Calculated properties

DFT (PBEsol) gives an atomically thin sheet of Sb6STe8 an ionisation energy of 4.9 eV.
revPBE predicts that an atomically thin sheet of BiSbTe3 has an ionisation energy of 5.1 eV.
DFT (PBEsol) gives an atomically thin sheet of Mo2SeTe3 (uniaxially strained in-plane by +1%, normal to a shortest lattice vector) (remark: doubtful) an ionisation energy of 4.9 eV.
DFT (r2SCAN) gives a sheet of Hf4TiSe10 (+2% biaxial strain in its plane) an ionisation energy of 6.0 eV.
DFT (r2SCAN) gives an atomically thin sheet of W2SSe3 (remark: doubtful) an ionisation energy of 5.6 eV.
DFT (PBE) predicts that an atomically thin sheet of MoO3 (uniaxially strained in-plane by -0.5%, normal to a shortest lattice vector) has an ionisation energy of 8.5 eV.
optB88-vdW gives a sheet of GeBi2Se2Te2 (-1% uniaxial strain in its plane, at right angles to a shortest lattice vector) (remark: doubtful) an ionisation energy of 4.6 eV.
hybrid DFT (HSE06) gives an atomically thin sheet of Sb2Te3 (+1% equibiaxial in-plane strain) an ionisation energy of 5.4 eV.
DFT (PBEsol) gives a sheet of WSSe (-0.75% uniaxial strain along a shortest lattice vector) (remark: doubtful) an ionisation energy of 5.1 eV.
DFT (PBE) gives an atomically thin sheet of SnS2 an ionisation energy of 6.8 eV.
WC predicts that an atomically thin sheet of NiPO3 (remark: not the ground state) has an ionisation energy of 7.2 eV.
hybrid DFT (HSE06) gives an atomically thin sheet of GeCrTe3 (+2.4% equibiaxial in-plane strain) an ionisation energy of 5.6 eV.